{"formula": "Si", "sg": "Fd-3m", "case": "interstitial V at the 90° Shockley partial, Burgers vector 1/6⟨112⟩, line along ⟨110⟩, glide plane (111), core structure: glide set, with the double-period reconstruction, one defect per 15.4 Å of line", "xc": "r²SCAN", "distance between V and its closest neighboring atom at the core, charge +1 [Å]": 2.55, "Löwdin charge on V at the dislocation core in charge state +1 [e]": 0.68, "Hirshfeld-projected atomic moment of vanadium at the dislocation core for defect charge +1 [μB]": 2.71, "distance from the dislocation core center to the most stable site, q = +1 [Å]": 1.7, "excess Voronoi volume of its most stable site in the clean dislocation core, for charge state +1 [%]": 3.1}